Calculated properties

formula, space group, theory, remark, result
Cd2MgZn3O6, P1, DFT (LDA), -, harmonic mean of the directional hole effective masses 0.399 m_0
NbRuP (niobium ruthenium phosphide), F-43m, AK13, -, harmonic mean of the directional hole effective masses 0.648 m_0
NaLi2P (sodium lithium phosphide), Fm-3m, mBEEF, -, harmonic mean of the directional hole effective masses 0.423 m_0
K2Au2SeS, Pmc21, DFT-r2SCAN, -, "harmonic mean of the directional hole effective masses 1.984 m_0; highest Gamma-point phonon wavenumber of the calculated cell 327.4 cm^-1; energy of mixing ΔE_mix (reference states: KAuS and KAuSe, both in space group Pnma) 2.059 meV per atom"
PbTa2O6 (lead tantalum oxide), C2/m, DFT-PBEsol, -, harmonic mean of the directional hole effective masses 0.718 m_0; VRH shear modulus G 47.48 GPa; Young's modulus E in the Hill approximation 122.9 GPa; highest Gamma-point phonon wavenumber of the calculated cell 820.6 cm^-1; ν_H 0.294; isotropic aggregate V_P 4.422 km s⁻¹
Ag1 Ge1 Se4 Tl1, I-4, DFT-r2SCAN, -, harmonic mean of the directional hole effective masses 0.286 m_0
Al3 As2 P1, Imm2, DFT-r2SCAN, -, harmonic mean of the directional hole effective masses 0.299 m_0; VRH shear modulus G 47.48 GPa; Young's modulus E in the Hill approximation 119.2 GPa; ν_H 0.255; Vickers hardness predicted by an empirical model 7.169 GPa
BaCuAgO2 (barium copper silver oxide), C2/c, DFT-r2SCAN, -, "harmonic mean of the directional hole effective masses 0.967 m_0; highest Gamma-point phonon wavenumber of the calculated cell 615.5 cm^-1; energy of mixing ΔE_mix (reference states: BaCu2O2 and BaAg2O2, both in space group I41/amd) -11.55 meV per atom"
Cd2 S1 Se3 Zn2, P3m1, TASK, -, harmonic mean of the directional hole effective masses 0.467 m_0
Pb2GeO4, P1, rVV10, -, harmonic mean of the directional hole effective masses 1.632 m_0; VRH shear modulus G 21.42 GPa; Young's modulus E in the Hill approximation 52.85 GPa; ν_H 0.234; isotropic aggregate V_P 2.824 km s⁻¹
RbBa2TlI6 (rubidium barium thallium iodide), R3, DFT-PBEsol, doubtful, harmonic mean of the directional hole effective masses 4.173 m_0
Cs2SrMgBi2, P-4m2, DFT-HSE06, doubtful, harmonic mean of the directional hole effective masses 0.729 m_0
GaAlS3 (gallium aluminum sulfide), R32, DFT (LDA), -, harmonic mean of the directional hole effective masses 0.580 m_0
LaPdSb (lanthanum palladium antimonide), F-43m, DFT-r2SCAN, -, harmonic mean of the directional hole effective masses 0.174 m_0; VRH shear modulus G 34.85 GPa; Young's modulus E in the Hill approximation 91.65 GPa; C11 144.6 GPa; C12 51.68 GPa
TlNbO4 (thallium niobium oxide), P2/c, mBJ, doubtful, harmonic mean of the directional hole effective masses 1.201 m_0
As2 Be1 Mg1 P2 Sn2, P1, LAK, -, "harmonic mean of the directional hole effective masses 0.278 m_0; energy of mixing ΔE_mix (reference states: BeSnPAs and MgSnPAs, both in space group Cc) 23.78 meV per atom"
Al2 Ga3 P3 Sb2, Imm2, DFT-r2SCAN, -, harmonic mean of the directional hole effective masses 0.263 m_0
KCaBN2, I-4m2, N12, -, harmonic mean of the directional hole effective masses 3.701 m_0
MgZn3Se4 (magnesium zinc selenide), Pm, DFT-r2SCAN, -, harmonic mean of the directional hole effective masses 0.402 m_0
NaKTl2Br4, Cmmm, DFT-r2SCAN, doubtful, harmonic mean of the directional hole effective masses 0.376 m_0
Na4Ag2Br3Cl3, Amm2, DFT-PBEsol, -, "harmonic mean of the directional hole effective masses 0.683 m_0; VRH shear modulus G 12.64 GPa; Young's modulus E in the Hill approximation 33.37 GPa; highest Gamma-point phonon wavenumber of the calculated cell 194.7 cm^-1; energy of mixing ΔE_mix (reference states: Na2AgCl3 and Na2AgBr3, both in space group I4/mmm) 6.772 meV per atom; ν_H 0.320"
InGaI6 (indium gallium iodide), C2, SCAN, -, harmonic mean of the directional hole effective masses 1.091 m_0
In2 S1 Se1 Te1, Cc, TASK, -, harmonic mean of the directional hole effective masses 0.671 m_0
Pt2 S2 Se4 Zr1, Cm, BEEF-vdW, -, harmonic mean of the directional hole effective masses 0.860 m_0
Ge6 S1 Se4 Te1, P3m1, DFT-PBEsol, doubtful: the gap is so narrow that the bands may be inverted, harmonic mean of the directional hole effective masses 0.331 m_0
Y2ScInN4, I4/mmm, AM05, -, harmonic mean of the directional hole effective masses 0.252 m_0
Al4SnSiTe2, I-4, DFT-PBEsol, -, harmonic mean of the directional hole effective masses 0.211 m_0; VRH shear modulus G 25.84 GPa; Young's modulus E in the Hill approximation 66.25 GPa; C11 73.53 GPa; C12 39.83 GPa
LiHfPdIn, F-43m, DFT-r2SCAN, -, harmonic mean of the directional hole effective masses 0.502 m_0
Ti2Fe3P2 (titanium iron phosphide), R3m, DFT-r2SCAN, -, harmonic mean of the directional hole effective masses 0.600 m_0
HgHfN2 (mercury hafnium nitride), R-3m, DFT-PBEsol, -, harmonic mean of the directional hole effective masses 0.464 m_0; VRH shear modulus G 47.82 GPa; Young's modulus E in the Hill approximation 131.1 GPa; C11 273.9 GPa; C12 79.51 GPa
Cd6Te5Se, P31m, TM, -, "harmonic mean of the directional hole effective masses 0.232 m_0; energy of mixing ΔE_mix (reference states: CdSe and CdTe, both in space group P63mc) 3.403 meV per atom"
MgBe2HgTe4, P-42m, DFT (LDA), -, harmonic mean of the directional hole effective masses 0.209 m_0